amorphous InGaZnO4 of low density (4.75 g/cm³), 11 O atoms (those within 4 Å of the defect) at an O vacancy holding one H (charge -1; as H on metal; the missing O was bonded to 1 In and 3 Zn; nearest metals Zn at 1.7 Å, In at 2.0 Å, Zn at 2.3 Å, Zn at 3.1 Å and Zn at 3.2 Å) / r2SCAN (remark: not checked against measurements; a learned potential made the glass; it may ionize in a larger cell; metals trap two of the electrons, and in HSE06 such forms are almost never as stable as charge +1; without the cell's charged background, about 0.2 eV higher per unit of positive charge) / mean initial-state O 1s binding-energy shift (relative to the same atoms without the defect) 0.10 eV
surface-hydroxylated m-HfO2(-111) (2.3 OH_t and 2.3 OH_br per nm²), C atom (in C2H7HfO3; bonded to 3 H and O; one of 2 alike) of the adsorbed product of the step O-Hf(OMe)3* + H2O → O-Hf(OH)(OMe)2* + MeOH (earlier: Hf(OMe)4 monomer binds at O-H and loses OMe as MeOH), 0.76 nm⁻² coverage / r²SCAN+rVV10 (remark: the product may have lower forms) / bond length C-H 1.09 Å / bond length C-O 1.43 Å / height above the adsorbate-free surface's top heavy atom 1.4 Å
α-aluminium oxide (R-3c, no. 167), F-H pair (F_O–H_i), charge -1, spin 1/2, about C1 symmetry, nucleus: Al with 6 O at 1.79 to 2.00 Å, 3.22 Å from the atom with the most spin / r²SCAN on HSE06 geometries (remark: this charge is never the stable one; the isotropic part lacks core polarization) / isotropic ²⁷Al hyperfine coupling a 50.6 MHz / axial ²⁷Al hyperfine coupling b (A∥ = a + 2b) 2.07 MHz
amorphous In-Zn oxide (In:Zn = 1:5), Zn atom (bonded to 5 O; 3.89 Å from the defect) at an O vacancy holding one H (charge +1; as H on metal; the missing O was bonded to 1 In and 3 Zn; nearest metals Zn at 1.9 Å, Zn at 2.0 Å, In at 2.4 Å, Zn at 2.8 Å and Zn at 3.1 Å) / r2SCAN (remark: not checked against measurements; a learned potential made the glass; without the cell's charged background, about 0.2 eV higher per unit of positive charge; with the core hole its sign may differ) / initial-state Zn 1s binding-energy shift (relative to its element's mean in the defect-free film) -0.41 eV / initial-state Zn 1s binding-energy shift (relative to the same atom without the defect) 0.00 eV
the reaction Ru(chd)(CO)3(g) + 3 O3(g) → Ru(s) + C6H6(g) + 3 CO2(g) + H2(g) + 3 O2(g), chd: 1,3-cyclohexadiene / ωB97M-V with measured sublimation enthalpies (remark: this method missed its lab check) / reaction enthalpy at 298 K -13.32 eV
β-trisilicon tetranitride, Ti-H pair (Ti_Si–H_i), charge -2, Cs symmetry, atom: the defect's H, with 2 Si, 1 Ti and 3 N as neighbours / r2SCAN / single-atom (Einstein) wavenumber (stiffest axis, with all other atoms held) 1709 cm-1 / single-atom (Einstein) wavenumber (middle axis, with all other atoms held) 1586 cm-1 / single-atom (Einstein) wavenumber (softest axis, with all other atoms held) 1423 cm-1
gas-phase dissociation ZrCl4(OMe2) → ZrCl4 + Me2O / PBE0-D3(BJ)//ωB97X-D3(BJ) (remark: not checked against measurements) / bond dissociation energy at 0 K 0.68 eV
densified a-SiO2, one CH4 molecule, guest stationary in the most stable position of one cell, its centre 2.84 Å from the nearest atom of the empty glass, nearest guest–host pair H–O at 2.25 Å / r²SCAN+rVV10 (remark: the glass is a bond-switching model) / harmonic wavenumber of the guest with the glass held still (13th highest mode) 240 cm-1 / harmonic wavenumber of the guest with the glass held still (14th highest mode) 180 cm-1 / harmonic wavenumber of the guest with the glass held still (15th highest mode) 120 cm-1
fluorosilicate glass (SiOF) with 7 atomic percent fluorine (model composition Si36F8O68), reaction Si-F + HF → Si-F + HF of one molecule with one Si-F bond, for a single 1.58 Å bond judged typical, the attacked silicon binding fluorine at 1.58 Å and three oxygen atoms at 1.60, 1.61 and 1.61 Å, the leaving fluorine binding 1 Si / r²SCAN+rVV10 (remark: this method missed its lab check on reaction energies; the glass is a bond-switching model; an exchange, so it measures only a rearrangement of the glass) / free energy of reaction (each gas at 1 bar, with the by-product removed to the gas, 25 °C) 0.00 eV / free energy of reaction (each gas at 1 bar, with the by-product removed to the gas, 400 °C) 0.00 eV / free energy of reaction (each gas at 1 bar, with the by-product removed to the gas, 900 °C) 0.00 eV
gas-phase dissociative ionization e⁻ + Mo(NtBu)(NMe2)2 → Mo(NMe2)2⁺ + NtBu + 2 e⁻ / r²SCAN-D4//ωB97X-D3(BJ) (remark: not checked against measurements; a ground state's spin is unsure) / thermochemical threshold energy at 0 K 10.13 eV
Si(110) surface with all other sites capped by H, band of the Si-H stretch of SiH bonded to three Si (2 modes per cell) at the reacting site before the step SiH2Cl2(g) → SiH2Cl* + Cl* (at two bonded surface atoms (bare Si and bare Si)), lateral cell size 1.3 nm² / r²SCAN+rVV10 (remark: not checked against measurements; this method's intensities are noisy on Si and Ge, and weak ones by twofold or more) / infrared intensity (per cell, field normal to the surface) 19 km/mol
h-boron nitride, Zr-on-B substitution, best-case growth conditions for incorporation, μ_Zr = -1.94 eV and μ_B = -0.66 eV with the elemental standard states as zero / r²SCAN+rVV10 with HSE06 band edges (remark: not converged with the cell's size; not checked against measurements) / formation energy with Fermi level at valence band top (charge +1) 2.03 eV / formation energy with Fermi level at valence band top (charge 0) 5.69 eV / formation energy with Fermi level at valence band top (charge -1) 10.19 eV / formation energy with Fermi level at valence band top (charge -2) 15.87 eV / formation energy with Fermi level in mid gap 4.78 eV
C14 Laves phase LuOs2 / r²SCAN + SOC + Boltzmann transport (remark: the same calculation in r2SCAN missed its lab check; the mean free path is too short for Boltzmann transport to be reliable) / phonon-limited resistivity at 373 K (along a) 199 μΩ cm / phonon-limited resistivity at 373 K (along c) 88.9 μΩ cm / phonon-limited resistivity at 373 K (averaged over directions) 141 μΩ cm
the gas-phase dissociative electron attachment e⁻ + IrH(CO)4 → IrH(CO)3⁻ + CO / PBE0-D3(BJ)//ωB97X-D3(BJ) (remark: not checked against measurements) / thermochemical threshold energy at 0 K -0.17 eV
single V atom on unsupported graphene with a six-carbon pore, one hexagon in size, whose 6 pore-edge atoms are substituted by N, as adsorbed, periodic sheet model with 66 atoms / r²SCAN+rVV10 / work function (on the atom's side) 4.07 eV
rutile GeO2 (P42/mnm), interstitial H / HSE06 / distance from the H atom to its nearest neighbour, O (charge +1) 1.00 Å